First-principles data

Formula; Space group; System; Theory; Remark; Result
otherwise H-covered diamond(111); -; reaction CH3* + H* → CH4(g) (recombinative desorption) at two neighbouring top atoms (C-CH3 and C-H), 0.88 nm² cell; r²SCAN+rVV10; -; "outward dipole change Δμ per cell (TS − initial surface) -0.18 e Å; post-step minus pre-step surface dipole moment per cell (outward positive, any released gas excluded) -0.16 e Å"
RhAl; Pm-3m; randomly placed Mg atoms on Al sites, 6.1 per 100 lattice sites, or 12% of the Al sites, atoms at rest, averaged over directions; r²SCAN + Kubo-Greenwood on PBEsol geometries; "over 15% unsure, as the sampled cells differ; the extrapolation to zero broadening is over 20% unsure; the cells have too few levels near the Fermi level for a sure extrapolation"; "residual resistivity ρ0 4.9 μΩ·cm; ρ_res/c (c = defect concentration) 0.80 μΩ cm per % of sites"
amorphous In-Ga-Zn oxide (In:Ga:Zn = 1:3:2); -; O atom (neighbours Ga at 1.85 Å (which has 4 O), Zn at 1.88 Å (4 O), Ga at 1.92 Å (4 O)), defect-free, quenched sample 8, 1 eV broadening, energy scale calibrated to ZnO's measured peak; r²SCAN with half a core hole; "not checked against measurements; a learned potential made the glass"; "O K-edge absorption cross section at the 1st of 3 peaks 1.24 Mb; oxygen K-edge photoabsorption cross section at peak 2 of 3 1.12 Mb; O K-edge absorption cross section at the 3rd of 3 peaks 0.46 Mb"
WO3 with an amorphous structure; -; reaction W-O + HF → W-F + H-O of one molecule with one W-O bond, for the bond that gave the lowest TS in the search; r²SCAN+rVV10; "barely checked against measurements; a learned potential made the glass; its cells are open ones, with large voids; probably about 0.2 eV too low, to judge by coupled cluster on molecules; the search is unsure in glasses with a metal; the molecule may have easier ways to react; the attacked bond doesn't fully break; a higher saddle may lie on the way"; activation barrier ΔE‡ referenced to the molecule's most stable precursor state at the bond 0.06 eV